Computed values

[DFT (r2SCAN)] Ag5Pd2Pt (Pbam): real part of the dielectric constant at a wavelength of 633 nm = -7.0, Im(ε) at 633 nm = 14
[r2SCAN+rVV10] AuCsIRb (R3m): nearest-neighbour Rb–Au distance = 3.50 Å, nearest-neighbour Cs–Au distance = 3.61 Å, nearest-neighbour Rb–I distance = 3.61 Å